Computed values

We ran PBEsol on the band of the antisymmetric C-H stretch of CH3 bonded to C (2 modes per cell) at the reacting site after the step O-H* + SiMe3(OEt) → O-SiMe2(OEt)* + CH4 on α-cristobalite SiO$_{2}$(101) surface with 4.9 single silanol groups per nm² (1.6 nm² cell) (remark: not checked against measurements; the product may have lower forms) and found that its integrated IR absorption intensity per cell, polarised along the surface normal is 5.8 km/mol.